chalcopyrite-type zinc tin antimonide, +1.5% (110) biaxial strain / SevenNet-0+D3(BJ) (machine-learned potential) / strain energy 1.806 meV atom⁻¹ / average in-plane stress (tensile positive) 0.612 GPa